Compound	Space group	System	Functional	Remark	Result
NMe3 adsorbed on fluorinated α-Al2O3(0001), with 15.3 bridging F per nm²	-	molecularly adsorbed at 0.73 per nm²	r2SCAN+rVV10	not checked against measurements	binding energy to the surface (negative if bound) -0.45 eV
gas-phase reaction NbI5 + H2O → NbI4(OH) + HI	-	-	ωB97M(2)//PBE0-D3(BJ)	not checked against measurements	enthalpy of reaction at 298 K 5.0 kJ/mol
C54 TiSi2	-	vanadium dopant on a Ti site complexed with a missing Ti atom, at the lowest point of the migration energy curve	RPBE	a rival form or path lies close; not checked against measurements	algebraically smallest eigenvalue of P_ij, the elastic dipole tensor (positive if the crystal expands) -9.5 eV; P_2, elastic dipole tensor eigenvalue with P_1 ≤ P_2 ≤ P_3 (positive for expansion) -7.1 eV; highest principal component of the elastic dipole tensor, P_max (positive for expansion of the host) -5.1 eV
hexagonal CdSe	P6_3mc	substitutional Be solute on the Cd site at the (0001) deformation fault (I2), q = 0	r2SCAN (VASP)	-	Q_Bader(Be), site nearest the fault plane 1.6 e; closest beryllium–selenium contact at the position nearest the plane of the fault 2.304 angstrom; off-center displacement of Be at the site closest to the fault plane 0.01 angstrom; Bader charge of Be far from the fault 1.6 e; distance from Be to its nearest Se neighbor in the bulk-like region far from the fault 2.311 angstrom; Be off-site displacement (far from the fault plane) 0.01 angstrom
hydrogenated amorphous silicon carbonitride (SiCN:H) with 39% H (modelled as Si36N22C28H54)	-	one CO molecule, at one cell's lowest site, centred 2.96 Å from the nearest atom of the undisturbed glass, closest contact C to H 2.66 Å	r2SCAN+rVV10	not checked against measurements; the glass is a bond-switching model; for the intact gas, which may also react with the glass	ΔE_sol (free gas → dissolved state, negative if exothermic) -0.37 eV; ZPE term in the dissolution energy 0.02 eV
gaseous CHF2CN⁺	-	doublet, cation of: difluoroacetonitrile	ωB97X-D3(BJ)	-	Hirshfeld (stockholder) charge of each F atom 0.06 e; net charge on the CH group from Hirshfeld population analysis 0.50 e; Hirshfeld charge on the C atom not bonded to H 0.25 e; Hirshfeld partial charge on nitrogen 0.13 e; Hirshfeld spin population on each F atom 0.07; Hirshfeld spin population on the CH group 0.27
non-crystalline In-Ga oxide of metal composition In:Ga = 1:5	-	In atom (bonded to 5 O; 2.75 Å from the defect) at interstitial H (charge +1; as a hydroxyl; nearest metals Ga at 2.4 Å, Ga at 2.5 Å, In at 2.7 Å, Ga at 2.8 Å and Ga at 3.0 Å)	DFT (r2SCAN)	such values missed their lab check, which had only other elements; a learned potential made the glass; the sign means little, as η is near 1	¹¹⁵In NMR quadrupolar coupling parameter C_Q 244 MHz; EFG asymmetry parameter η 0.97
the second intermediate in the aqueous cleavage of the Si-N bond of Si(NH2)F2-N(SiH3)2 (a cluster model of silicon nitride) by water (helped by H3PO4)	-	3 further explicit waters, etchant at 1 mol/L, associative path; at this point: adduct	ωB97M-V/SMD//B3LYP-D4	-	Si-N WBO (bond to leaving group) 0.80; intrinsic atomic orbital (IAO) charge on the Si center 1.90 e; IAO charge on the leaving N -1.31 e; WBI(Si–O, new bond) 0.66
RuCp adsorbed on Ru(0001) precovered with 3.9 N per nm²	-	1.02 nm² cell	rev-vdW-DF2	the search may have missed a lower arrangement of the layer	total net Bader charge summed over the adsorbate atoms 0.47 e; change in surface work function after adsorption -1.00 eV; harmonic ν_max of the adsorbate 3155 cm⁻¹
bare β-Si3N4(0001)	-	C atom (in CH3; bonded to 3 H, and to Si of the surface; one of 3 alike) of reacted InMe3 (split into In (on N) and 3 × CH3 (on Si)), coverage 0.67 per nm²	r2SCAN ΔSCF on r2SCAN+rVV10 geometries	not checked against measurements; the surface is metastable, as it has a lower form; other products may be lower	C 1s core-level shift (CLS) referenced to C with 3 H and one In as bonded neighbors in the free TMIn molecule 0.15 eV; initial-state part of the C 1s shift (relative to C bonded to 3 H and In in gaseous InMe3) 0.99 eV; final-state (screening) part of the C 1s shift (relative to C bonded to 3 H and In in gaseous InMe3) -0.84 eV
low quartz (SiO2)	-	P dopant on a Si site complexed with the O self-interstitial (P_Si–O_i), charge 0, spin 1/2, about C2 symmetry, nucleus: Si with 4 O at 1.61 Å, 3.39 Å from the atom with the most spin	DD-PBE0 on HSE06 geometries	the isotropic part lacks core polarization	²⁹Si a_iso 0.02 MHz; anisotropic ²⁹Si hyperfine constant b (A∥ = a + 2b) -0.34 MHz
amorphous Ga2O3	-	O atom (bonded to 3 Ga at 1.86 to 1.89 Å), defect-free, quenched sample 3	r2SCAN with semicore states	such values missed their lab check; a learned potential made the glass	C_Q (e²qQ/h) of ¹⁷O 5.42 MHz
sublimation In2(mmp)2(Me)4(s) → In2(mmp)2(Me)4(g)	-	P21/c molecular crystal with 2 formula units in the primitive unit cell	r2SCAN+rVV10//rev-vdW-DF2	the same calculation in rev-vdW-DF2 missed its lab check on differences between like compounds	energy of sublimation in the static-lattice approximation 127.2 kJ/mol; sublimation enthalpy at 298 K from the static energy with a −2RT correction 122.2 kJ/mol
AlH(CH3)2 adsorbed on Al-terminated θ-CuAl2(001)	-	-	r2SCAN+rVV10//rev-vdW-DF2	the same calculation in rev-vdW-DF2 missed its lab check	ΔE_ads (negative for stable adsorption) -1.71 eV; formation energy referenced to solid Al and gas-phase CH4 and H2 0.24 eV
the reaction SiH2Br* → SiH2* + Br* on Si-terminated tetragonal MoSi2(112)	-	-	RPBE//rev-vdW-DF2	-	intrinsic activation energy of the surface step, from the adsorbed reactant 0.53 eV
YMg4Cu	Cmmm	r2SCAN structure, axes c < a < b	hybrid DFT (HSE06)	-	ρλ along the a axis at constant λ 24.8 ×10⁻¹⁶ Ω m²; ρ₀λ product along b (constant mean free path approximation) 27.8 ×10⁻¹⁶ Ω m²; c-axis ρ₀λ figure of merit in the constant-mean-free-path approximation 13.1 ×10⁻¹⁶ Ω m²; resistivity-mean free path product ρλ in the constant-λ approximation (from the orientationally averaged conductivity) 19.7 ×10⁻¹⁶ Ω m²
Ga0.75Sc0.25N in the NaCl (B1) structure containing 8.33% lutetium on the metal sites	-	relaxed lattice parameters and positions (zero stress), one Ga32Sc12Lu4N48 SQS, no configurational averaging	r2SCAN+rVV10	this method missed its lab check	energy relative to the wurtzite phase 380.4 meV per formula unit
gas-phase dissociative electron attachment e⁻ + NbEtF4 → NbF4⁻ + C2H5	-	-	ωB97M-V//ωB97X-D3(BJ)	not checked against measurements	thermochemical onset at 0 K 0.50 eV
amorphous 5:1:6 indium-gallium-zinc oxide	-	O atom (bonded to 2 In and 2 Zn; 2.14 Å from the defect) at interstitial H (charge +1; as a hydroxyl; nearest metals Zn at 2.3 Å, In at 2.4 Å, In at 2.5 Å, Zn at 2.6 Å and In at 3.0 Å)	LAK on r2SCAN geometries	such values missed their lab check; a learned potential made the glass	C_Q (e²qQ/h) of ¹⁷O 2.25 MHz
a single Mo adatom at a B step (with a triangular microfacet) of Au(111)	-	-	transition-state theory on PBEsol with r2SCAN+rVV10's prefactor	the same calculation in r2SCAN+rVV10 missed its lab check on barriers; the adatom is metastable, as it's lower once it enters or rearranges the surface	per-path rate constant for interlayer hopping down the step at 25 °C 2400 s⁻¹; per-path rate constant for interlayer hopping down the step at 100 °C 150000 s⁻¹; per-path rate constant for interlayer hopping down the step at 250 °C 1.6e+07 s⁻¹; per-path rate constant for interlayer hopping down the step at 400 °C 2.1e+08 s⁻¹
*CH3NCH2 → *CH2NCH2 + *H on the Ni/Si-terminated NiSi(111) facet	-	-	rev-vdW-DF2	this method missed its lab check	intrinsic activation energy of the surface step, from the adsorbed reactant 1.07 eV; transition-state energy referenced to the vapour-phase reactant -1.37 eV
alpha-quartz GeO2	-	F dopant on an O site complexed with a missing Ge atom (F_O–v_Ge), most stable geometry for each charge state	hybrid DFT (HSE06)	its two charges lie on unlike sites or axes; not checked against measurements	acceptor level (0/-1) above E_v 3.01 eV; dε(0/-1)/dP, referenced to the VBM -15 meV/GPa; pressure coefficient of E_C − ε(0/-1) 71 meV/GPa
Zn in place of one Ni atom in the top plane of the ferromagnetic Ni(111) surface	-	-	rev-vdW-DF2	-	vertical offset of Zn above the highest atoms of the clean substrate 0.25 angstrom; Zn displacement from the ideal lattice site 0.25 angstrom; Zn–Ni nearest-neighbour distance 2.50 angstrom; atoms-in-molecules (AIM) charge of zinc 0.23 e; change in the slab's magnetic moment -1.5 μB; maximum host-atom displacement 0.02 angstrom
Al3Ti	I4/mmm	interstitial Ti, Ti-Al dumbbell on Al's site, oriented about ⟨001⟩, D022 structure	RPBE + dilute-defect thermodynamics with r2SCAN vibrations	not checked against measurements	log10 c_eq (per lattice site) at 400 °C, stoichiometric composition -30.2; log₁₀ of the thermal-equilibrium defect concentration per lattice site at 400 °C for an 0.2 at.% Al excess -34.9; log₁₀ of the thermal-equilibrium defect concentration per lattice site at 400 °C for an 0.2 at.% Ti excess -25.5
gaseous bis(1-dimethylamino-2-methyl-2-propoxo)germanium (Ge(dmamp)2)	-	C atom (bonded to O and 3 C; C-O 1.41 Å, C-C 1.53 to 1.54 Å), single molecule in vacuum	r2SCAN ΔSCF on r2SCAN+rVV10 geometries	-	E_B(C 1s) (E_vac = 0, calibrated to one experimental line) 291.31 eV; C 1s binding energy shift relative to C bonded to 4 H in gas-phase CH4 0.47 eV; C 1s BE shift, initial-state part (reference: C bonded to 4 H in gas-phase CH4) 1.87 eV; C 1s core-level shift minus its initial-state part, relative to C bonded to 4 H in gas-phase CH4 -1.40 eV
tetragonal CdPt5As	P4/mmm	crystal structure from r2SCAN	r2SCAN + Boltzmann transport with a constant mean free path	this method missed its lab check	n_H(295 K) from the magnitude of the mean Hall coefficient 1.16 ×10²² cm⁻³; Hall mobility per nm of mean free path at 295 K 3.50 cm² V⁻¹ s⁻¹
non-crystalline Ga-Zn oxide of metal composition Ga:Zn = 5:1	-	Ga atom (neighbours O at 1.84, 1.87 and 1.88 Å; H at 1.52 Å; nearest metal Zn at 2.94 Å; 1.52 Å from the defect) at an O vacancy holding one H (charge -1; as H on metal; the missing O was bonded to 3 Ga; nearest metals Ga at 1.5 Å, Ga at 1.7 Å, Ga at 2.1 Å, Ga at 3.2 Å and Ga at 3.4 Å)	LAK on r2SCAN geometries	such values missed their lab check; a learned potential made the glass; metals trap two of the electrons, and in HSE06 such forms are almost never as stable as charge +1	⁷¹Ga NMR quadrupolar coupling parameter C_Q -23.7 MHz; EFG asymmetry parameter η 0.53
the reaction CHCHCCHCHO* + O* → CHCHCCHCO* + OH* on Cu(111)	-	-	optB88-vdW//rev-vdW-DF2	the same calculation in rev-vdW-DF2 missed its lab check	activation barrier with respect to the separately adsorbed reactants 1.19 eV
the fcc Ir(111) / 3.5 S atoms per nm² / fcc Ir(111) junction	-	listed from the bottom up, close-packed rows parallel, the two leads twinned	PBEsol + Landauer transport	the same calculation in r2SCAN missed its lab check on sharp joins of pure metals; an idealized interface	specific resistance 0.481 fΩ m²; average reflection probability R 47.7 %; area-normalized Landauer conductance 0.9917 ×10¹⁵ S/m²
(001) SnF4	-	reaction Sn* + F* + SiI4(g) → SnI* + SiFI3(g) at a top Sn atom (originally bonded to 6 F), 1.65 nm² surface cell	RPBE//r2SCAN+rVV10	not checked against measurements	reaction energy of the ligand's uptake -0.96 eV
gaseous InCl3(CO)	-	-	PBE0-D3(BJ)	-	d(In-Cl), centre to ligand 2.310 angstrom; d(In-C), centre to ligand 2.579 angstrom; IAO partial charge of the central In atom 0.94 e; Bader partial charge on the In centre 1.65 e
N-decorated O vacancy near the interface of amorphous SiO2 on amorphous InGaZnO4	-	d_int = 6.4 Å (in a-InGaZnO4, from interface #1)	HISS	one site in one model; not checked against measurements	E_b(N) at constant q = 0 (vs. free N atom, E_b > 0 means bound) 4.13 eV; N binding energy with E_F at the conduction band edge of a-InGaZnO4 (free-atom reference, positive = bound) 5.23 eV